Simulation summary

According to DFT (r2SCAN), Fe2AlB2 (I41/amd) has a minimum swap energy ΔE_swap over pairs of unlike atoms of 1.93 eV.
At the DFT (r2SCAN) level, cubic NaBa2AlO4 (P213, cubic) shows a formation enthalpy of -2.76 eV/atom.